Crystal, Symmetry, System, Theory, E_form [eV/atom], experiment
VCo3Pd2, C2/m, -, DFT (r2SCAN), -0.05, -
BiNbSb2Te6, C2/m, -, r²SCAN+rVV10, -0.20, -
Sr2SnWO6, P-1, -, DFT (r2SCAN), -2.62, -
Sr4Sn5W2O12, P-1, no spin, DFT (r2SCAN), -2.15, -
Cr2InAs3, Immm, -, r²SCAN+rVV10, -0.17, -
V2MoO7, P21, -, r²SCAN+U+rVV10, -2.22, -
TaOs, Pm-3m, -, DFT (r2SCAN), -0.26, -
Mn2Zn3Sb4, P2_1, -, r²SCAN+rVV10, -0.06, -
Zn3Mo2N4, P-3m1, -, DFT (r2SCAN), -0.36, -
V3Fe3Sn4, Cm, -, DFT (r2SCAN), 0.00, -
K2CuBi, Cmcm, -, r²SCAN+rVV10, -0.29, -
tetragonal rutile VO2, -, -, r²SCAN+U, -2.46, formation enthalpy = -713 kJ/mol (tetragonal)
CuFeInO4, P2_1/m, -, r²SCAN+U, -1.50, -
SmNi3Al4O12, Im-3, -, DFT (r2SCAN), -2.50, -
Mn3P2, R32, -, DFT (r2SCAN), -0.43, -
Ag4PtSe3, P-1, non-spin-polarized, r²SCAN+rVV10, -0.04, -
Ni3Cu3Te, Amm2, -, DFT (r2SCAN), -0.02, -
Ca2RuIn, Immm, -, DFT (r2SCAN), -0.04, -
SrSn2O5, P2_12_12_1, -, DFT (r2SCAN), -2.19, -
La2Mg3N4, P-3m1, -, DFT (r2SCAN), -1.11, -
AgCu2AsS4, I-4, -, r²SCAN+rVV10, -0.21, -
CoPd2ZrO6, Imma, -, r²SCAN+U, -1.66, -
Bi4As2S3, P3m1, -, r²SCAN+rVV10, -0.23, -
Ba2PdMoTe4, P1, -, DFT (r2SCAN), -1.15, -